At the HSE06 ΔSCF on r2SCAN+rVV10 geometries level, a C atom (in C8H14HfNO; bonded to H, 2 C and Hf; one of 5 alike) of the adsorbed product of the step O-Hf(C5H5)(NMe2)2* + MeOH → O-Hf(C5H5)(NMe2)(OMe)* + HNMe2 (earlier: HfCp(NMe2)3 binds at O-H and loses NMe2 as HNMe2) on SiO2(101) (α-cristobalite, single SiOH: 4.9 nm⁻²) (θ = 0.61 nm⁻²) (remark: not checked against measurements; the product may have lower forms) shows a carbon 1s core-electron binding energy shift (ΔCEBE) relative to C bonded to H, 2 C and Hf in tris(dimethylamino)cyclopentadienyl hafnium vapor of 0.35 eV.